Simulation summary

tetragonal Al₃CoCr₂ (P4/mmm) was studied in PBEsol (remark: not the ground state), where its c13 equals 131.4 GPa, its c33 equals 206.7 GPa, its c44 equals 132.1 GPa, its maximum site-projected spin moment equals 2.273 μB, its Poisson's ratio (Hill) equals 0.258 and its speed of sound (longitudinal, polycrystalline) equals 6.819 km/s.
tetragonal ordered Mg₀.₂Zn₀.₈Te (I4̄m2) was studied in PBEsol, where its c13 equals 37.89 GPa, its c33 equals 66.40 GPa, its c44 equals 25.42 GPa, its Poisson's ratio (Hill) equals 0.312, its speed of sound (longitudinal, polycrystalline) equals 3.736 km/s and its polycrystalline transverse sound velocity equals 1.954 km/s.
tetragonal GaLiSe₄Zn₂ (I4̄2m) was studied in PBEsol, where its c13 equals 43.39 GPa, its c33 equals 72.09 GPa, its c44 equals 31.75 GPa, its Poisson's ratio (Hill) equals 0.309, its speed of sound (longitudinal, polycrystalline) equals 4.128 km/s and its polycrystalline transverse sound velocity equals 2.171 km/s.
Within PBEsol, tetragonal CaHfN₂ (I4̄2d) is found to have a c13 of 99.34 GPa, a c33 of 77.63 GPa, a c44 of 62.76 GPa, a Poisson's ratio (Hill) of 0.355, a speed of sound (longitudinal, polycrystalline) of 4.339 km/s and a polycrystalline transverse sound velocity of 2.058 km/s.
Within rVV10, hexagonal HgSe₂Sn (P6₃mc) is found to have a c13 of 13.82 GPa, a c33 of 37.85 GPa, a c44 of 3.02 GPa and a Poisson's ratio (Hill) of 0.376.
Within HISS+SOC, rhombohedral Be₂HgS₂Se (R3m) is found to have a c13 of 46.21 GPa, a c33 of 206.8 GPa, a c44 of 36.41 GPa, a Poisson's ratio (Hill) of 0.278, a speed of sound (longitudinal, polycrystalline) of 4.898 km/s and a polycrystalline transverse sound velocity of 2.714 km/s.
trigonal ordered In₀.₂₅Al₀.₇₅P₀.₇₅Sb₀.₂₅ (P3m1) was studied in LDA, where its c13 equals 39.26 GPa, its c33 equals 150.6 GPa, its c44 equals 28.79 GPa, its Poisson's ratio (Hill) equals 0.287, its Vickers hardness H_V from an empirical formula equals 5.491 GPa and its speed of sound (longitudinal, polycrystalline) equals 5.772 km/s.
rhombohedral AsB₄PSb₂ (R3m) was studied in PBEsol, where its c13 equals 40.99 GPa, its c33 equals 303.7 GPa, its c44 equals 94.83 GPa, its Poisson's ratio (Hill) equals 0.169, its Vickers hardness H_V from an empirical formula equals 15.84 GPa and its speed of sound (longitudinal, polycrystalline) equals 6.997 km/s.
Within PBEsol, tetragonal AuFePd₂ (P4/mmm) is found to have a c13 of 160.9 GPa, a c33 of 245.3 GPa, a c44 of 80.93 GPa, a maximum site-projected spin moment of 3.062 μB, a Poisson's ratio (Hill) of 0.354 and a speed of sound (longitudinal, polycrystalline) of 4.505 km/s.
Within PBEsol, hexagonal ordered NaBeP₀.₅As₀.₅ (P6̄m2) is found to have a c13 of 11.06 GPa, a c33 of 58.37 GPa, a c44 of 20.60 GPa, a Poisson's ratio (Hill) of 0.198, a speed of sound (longitudinal, polycrystalline) of 6.133 km/s and a polycrystalline transverse sound velocity of 3.762 km/s.
Sc3TiCu4 (P4/mmm) was studied in PBEsol, where its c13 equals 85.06 GPa, its c33 equals 153.5 GPa, its c44 equals 53.33 GPa, its maximum site-projected spin moment equals 0.443 μB, its Poisson's ratio (Hill) equals 0.321 and its speed of sound (longitudinal, polycrystalline) equals 5.378 km/s.
rhombohedral AlCuNiSr (R3m) was studied in PBEsol, where its c13 equals 22.78 GPa, its c33 equals 94.91 GPa, its c44 equals 16.17 GPa, its free-carrier plasma energy averaged over all directions equals 5.379 eV, its basal-plane Drude plasma energy ħω_p equals 6.226 eV and its direction-averaged resistivity scaling figure of merit (ρ_0λ) equals 11.39 10⁻¹⁶ Ω m².
tetragonal CdCu₂I₄ (I4̄2m) was studied in PBEsol, where its c13 equals 15.94 GPa, its c33 equals 26.21 GPa, its c44 equals 12.38 GPa, its Poisson's ratio (Hill) equals 0.296, its speed of sound (longitudinal, polycrystalline) equals 2.495 km/s and its polycrystalline transverse sound velocity equals 1.344 km/s.
Within PBEsol, trigonal ordered Rb₀.₅K₁.₅NaP (P3m1) is found to have a c13 of 9.79 GPa, a c33 of 25.62 GPa, a c44 of 10.36 GPa, a Poisson's ratio (Hill) of 0.246, a speed of sound (longitudinal, polycrystalline) of 3.906 km/s and a polycrystalline transverse sound velocity of 2.268 km/s.
tetragonal AgBiLi₂S₄ (I4̄2m) was studied in PBEsol, where its c13 equals 31.53 GPa, its c33 equals 39.26 GPa, its c44 equals 15.06 GPa, its Poisson's ratio (Hill) equals 0.366, its speed of sound (longitudinal, polycrystalline) equals 3.519 km/s and its polycrystalline transverse sound velocity equals 1.620 km/s.
rhombohedral O₆PbSc₂Ti (R3) was studied in PBEsol, where its c13 equals 101.9 GPa, its c33 equals 220.4 GPa, its c44 equals 53.70 GPa, its Poisson's ratio (Hill) equals 0.329, its speed of sound (longitudinal, polycrystalline) equals 6.337 km/s and its polycrystalline transverse sound velocity equals 3.199 km/s.
Within HSE06+D3(BJ), rhombohedral ClH₂Lu (R3̄m) is found to have a c13 of 9.93 GPa, a c33 of 56.10 GPa, a c44 of 13.19 GPa and a Poisson's ratio (Hill) of 0.235.
Within PBEsol, tetragonal Al₃AsP₂ (I4̄m2) is found to have a c13 of 62.24 GPa, a c33 of 120.3 GPa, a c44 of 56.56 GPa, a Poisson's ratio (Hill) of 0.274, a Vickers hardness H_V from an empirical formula of 6.576 GPa and a speed of sound (longitudinal, polycrystalline) of 7.024 km/s.
Within PBEsol, rhombohedral Ca₂HgO₃ (R3̄m) is found to have a c13 of 60.91 GPa, a c33 of 244.5 GPa, a c44 of 2.22 GPa and a Poisson's ratio (Hill) of 0.407.
Within BEEF-vdW, tetragonal Co₂NbRu (P4/mmm) is found to have a c13 of 170.9 GPa, a c33 of 343.8 GPa, a c44 of 164.2 GPa, a Poisson's ratio (Hill) of 0.281, a speed of sound (longitudinal, polycrystalline) of 6.328 km/s and a polycrystalline transverse sound velocity of 3.493 km/s.
tetragonal Hf₂InW (P4/mmm) was studied in HSE06, where its c13 equals 102.2 GPa, its c33 equals 174.1 GPa, its c44 equals 74.79 GPa, its Poisson's ratio (Hill) equals 0.290, its speed of sound (longitudinal, polycrystalline) equals 4.102 km/s and its polycrystalline transverse sound velocity equals 2.230 km/s.
Within PBEsol, tetragonal InTa₃ (P4/mmm) is found to have a c13 of 126.9 GPa, a c33 of 215.9 GPa, a c44 of 103.5 GPa, a Poisson's ratio (Hill) of 0.296, a speed of sound (longitudinal, polycrystalline) of 4.306 km/s and a polycrystalline transverse sound velocity of 2.316 km/s.
TaIrPdNi (I-4m2) was studied in PBEsol, where its c13 equals 224.8 GPa, its c33 equals 400.4 GPa, its c44 equals 143.1 GPa, its Poisson's ratio (Hill) equals 0.316, its speed of sound (longitudinal, polycrystalline) equals 5.172 km/s and its polycrystalline transverse sound velocity equals 2.685 km/s.
trigonal ordered RbSnP₀.₅Sb₀.₅ (P3m1) was studied in PBEsol, where its c13 equals 15.57 GPa, its c33 equals 40.11 GPa, its c44 equals 15.92 GPa, its Poisson's ratio (Hill) equals 0.254, its speed of sound (longitudinal, polycrystalline) equals 3.196 km/s and its polycrystalline transverse sound velocity equals 1.835 km/s.